1. lithium vanadium selenide (Li2VSe2) in Fmm2: DFT-PBEsol maximum first-shell bond length around vanadium 2.503 angstrom
2. β-Mn2O7V2 in C2/m, +1.2% uniaxial strain along [010]: DFT-PBE maximum first-shell bond length around vanadium 1.806 angstrom, mean ε_trans -0.446 %
3. tantalum niobium vanadium nitride (Ta2Nb2VN5) in Imm2, at 2 GPa: DFT-PBEsol maximum first-shell bond length around vanadium 2.187 angstrom, change in cell volume -0.597 %
4. copper vanadium oxide (CuV2O6) in P-1, +0.75% biaxial strain in the (010) plane: DFT-PBEsol maximum first-shell bond length around vanadium 1.984 angstrom
5. tungsten titanium vanadium oxide (WTiV2O8) in P2/m, at 2 GPa: DFT-PBE maximum first-shell bond length around vanadium 2.024 angstrom, change in cell volume -0.880 %
6. silver aluminum vanadium oxide (Ag4AlVO6) in F222: DFT-PBE maximum first-shell bond length around vanadium 2.018 angstrom
7. Y-V-Co-Au compound YVCoAu in Amm2: DFT-PBE maximum first-shell bond length around vanadium 2.249 angstrom
8. Sc-V-Mo compound ScVMo2 in P2/m, -1.5% biaxial strain in the (010) plane: DFT-PBEsol maximum first-shell bond length around vanadium 3.151 angstrom, strain along the (010) plane normal 1.901 %
9. titanium vanadium oxide (Ti3VO8) in C222, -1% uniaxial strain along [100]: DFT-PBEsol maximum first-shell bond length around vanadium 1.949 angstrom, mean ε_trans 0.443 %
10. ordered VTa0.5Nb0.5O4 in Imm2, -2.4% uniaxial strain along [010]: DFT-PBE maximum first-shell bond length around vanadium 2.055 angstrom, mean ε_trans 0.487 %
11. WMo2VS8 in Pmm2: PBE+D3(BJ) maximum first-shell bond length around vanadium 2.353 angstrom
12. silver bismuth vanadium oxide (AgBiV4O12) in P-1, -1.5% uniaxial strain along [010]: DFT-PBE maximum first-shell bond length around vanadium 2.054 angstrom, mean ε_trans 0.595 %
13. tungsten vanadium oxide (WVO4) in P2/m, +1.5% uniaxial strain along [001]: DFT-PBE maximum first-shell bond length around vanadium 2.009 angstrom, mean ε_trans -0.551 %
14. Zr-V-W-Mo compound Zr2V3W4Mo in Cmm2, +3% uniaxial strain along [010]: DFT-r2SCAN maximum first-shell bond length around vanadium 3.152 angstrom, mean ε_trans -0.849 %
15. vanadium tin selenide (VSnSe4) in P2/m, -1.5% uniaxial strain along [010]: rVV10 maximum first-shell bond length around vanadium 2.551 angstrom, mean ε_trans 0.577 %
16. vanadium tungsten niobium sulfide (VW2NbS8) in Pmm2: PBE+D3(BJ) maximum first-shell bond length around vanadium 2.363 angstrom